First-principles data

compound	case	functional	remark	incorporation energy (negative if favourable) [eV]
clean Si(001)-(2×1) with a top layer of Sb	reaction Pb (adatom) + Sb (top layer) → Pb (top layer) + Sb (adatom) (incorporation of an adatom), cell cross-section 2.36 nm² parallel to the surface	HSE06-D3(BJ)//r2SCAN+rVV10	not checked against measurements; includes a rearrangement of the surface	1.09